Simulation summary

silanol-terminated SiO2 (α-cristobalite, (101) face) with 4.9 single ≡Si–OH sites per nm², N atom (in C10H26MoN3O; bonded to C and Mo) of the adsorbed product of the step O-Mo(NtBu)2(NMe2)* + H2O → O-Mo(NtBu)(NHtBu)(NMe2)(OH)* (earlier: Mo(NtBu)2(NMe2)2 binds at O-H and loses NMe2 as HNMe2), coverage 0.61 per nm²; PBEsol ΔSCF on r2SCAN+rVV10 geometries (remark: not checked against measurements; the product may have lower forms); core-level N 1s binding-energy shift (relative to N bonded to C and Mo in gaseous Mo(NtBu)2(NMe2)2) 1.59 eV
the gas-phase protolysis Ni(CH2CHCH2)Cp + CH3C(O)OH → Ni(CH2CHCH2)(CH3C(O)O) + CpH; r2SCAN-D4//ωB97X-D3(BJ) (remark: the same calculation in ωB97M-V missed its lab check on activation energies; part of the path wasn't followed, so the barrier may be higher); singlet TS enthalpy relative to isolated reactants (T = 298 K) 43.2 kJ mol⁻¹